Ni4PdGaAs [P4/mmm, tetragonal] by r2SCAN → E_f -0.32 eV atom⁻¹